First-principles data

Within PET-OMat-S (machine-learned potential), NiPtNb₂ (I4/mmm, #139) is found to have an elastic constant C44 of 118.4 GPa and a Poisson's ratio (Hill average) of 0.318. ScCa₂S₃ (P3̄m1, #164) was studied in PET-OMat-S (machine-learned potential), where its elastic constant C44 equals 56.88 GPa, its Poisson's ratio (Hill average) equals 0.225, its longitudinal speed of sound in a polycrystal equals 6.728 km/s, its transverse speed of sound in a polycrystal equals 4.008 km/s and its elastic Debye temperature equals 478.1 K. Within PET-OMat-S+D3(BJ) (machine-learned potential), Cd₄BeSe₅ (I4̄, #82) is found to have an elastic constant C44 of 26.86 GPa, a Poisson's ratio (Hill average) of 0.342, a longitudinal speed of sound in a polycrystal of 3.815 km/s, a transverse speed of sound in a polycrystal of 1.868 km/s and an elastic Debye temperature of 211.7 K. VGeAs (I4mm, #107) was studied in hybrid DFT (HSE06), where its elastic constant C44 equals 140.0 GPa, its Poisson's ratio (Hill average) equals 0.153, its longitudinal speed of sound in a polycrystal equals 6.472 km/s, its transverse speed of sound in a polycrystal equals 4.143 km/s and its elastic Debye temperature equals 557.9 K.